{"compound": "trigonal C1 N2 V1 Zr2", "space_group": "P3m1", "method": "DFT (PBEsol)", "electronic DOS in a window of about ±0.4 eV centered on the Fermi energy [states/eV per atom]": 0.422}
{"compound": "orthorhombic La5 Sb1 Si2", "space_group": "Fmmm", "system": "neutral lanthanum vacancy (site 1 of 3), 32-atom supercell, referenced to the pure elements", "method": "vdW-DF3-opt1", "remark": "doubtful: it includes the strain energy of another functional's geometry", "E_form [eV]": 0.87}
{"compound": "orthorhombic Ge1 Sc3 Te2", "space_group": "Fddd", "method": "SevenNet-l3i5 (machine-learned potential)", "volume [A^3/atom]": 24.7}
{"compound": "monoclinic Ag9 In2 Sr3", "space_group": "C2/m", "system": "barium on the strontium site (18-fold site), 1 in every 6 substituted", "method": "r2SCAN meta-GGA", "substitution energy [eV]": -0.14}
{"compound": "monoclinic Ir1 Mo3 Pt2(100)", "space_group": "P2/m", "system": "slab thickness = 14.6 Å", "method": "HSE06 hybrid DFT", "electronic DOS in a window of about ±0.2 eV centered on the Fermi energy [states/eV per atom]": 0.520}
{"compound": "orthorhombic Co2 Fe4 Mn3 Ni1", "space_group": "Pmmm", "method": "r2SCAN meta-GGA", "electronic DOS in a window of about ±0.2 eV centered on the Fermi energy [states/eV per atom]": 0.814, "spin polarisation near the Fermi level [%]": -40.73, "maximum local spin moment [Bohr magnetons]": 3.185}
{"compound": "trigonal Ga2 N2 Ta1 Ti3", "space_group": "P3m1", "system": "cadmium on the gallium site (next to 6 Ga and 6 Ti), 1 in every 8 substituted", "method": "r2SCAN meta-GGA", "lattice constant a [Å]": 3.011, "unit-cell parameter c [Å]": 13.53, "average bond length at the dopant site (12 nearest neighbors) [Å]": 2.927, "relative variation of the volume per atom [%]": 1.415}
{"compound": "monoclinic Ca2 Mn2 N1 P2(010)", "space_group": "C2/m", "system": "slab thickness = 7.4 Å", "method": "r2SCAN meta-GGA", "remark": "doubtful", "magnetic moment [μB/atom]": 0.15}
{"compound": "tetragonal Ir2 Mg1 Y3", "space_group": "P4/mmm", "method": "HSE06 hybrid DFT", "electronic DOS in a window of about ±0.2 eV centered on the Fermi energy [states/eV per atom]": 0.477}
{"compound": "triclinic Ag1 Al1 Se3 Zn1", "space_group": "P1", "method": "PET-OMAD-S (machine-learned potential)", "bulk modulus K [GPa]": 60}
{"compound": "trigonal K5 Na1 P2", "space_group": "P3m1", "method": "HSE06@PBE", "calculated band-gap energy [eV]": 0.85}
{"compound": "monoclinic Cu1 Mn1 Se4 Sn1 Zn1", "space_group": "C2", "method": "DFT (PBEsol)", "magnetic moment [μB/atom]": 0.53}
{"compound": "C14 Laves phase YbCd2", "method": "DFT (PBEsol)", "electronic DOS in a window of about ±0.4 eV centered on the Fermi energy [states/eV per atom]": 3.608}
{"compound": "Mg2Al2S2Se3", "system": "neutral Al-on-Mg antisite in a sheet, 36-atom cell", "method": "DFT-LDA", "remark": "doubtful", "total magnetization of the cell [Bohr magnetons]": 0.002, "maximum local spin moment [Bohr magnetons]": 0.000}
{"compound": "ZrNiSi", "space_group": "P63mc", "system": "(11-20) surface, 6.0 Å film", "method": "SevenNet-l3i5 (machine-learned potential)", "remark": "doubtful: the cells may differ in a second way, such as a distortion that only some of them made, so their differences needn't come from the stated change", "E_surf [J m⁻²]": 1.77}
{"compound": "tetragonal Au1 Mn1 Ni1 Pd1", "space_group": "I-4m2", "system": "platinum on the nickel site, 1 in every 8 substituted", "method": "r2SCAN+rVV10", "remark": "doubtful: it includes the strain energy of another functional's geometry", "substitution energy [eV]": -0.55}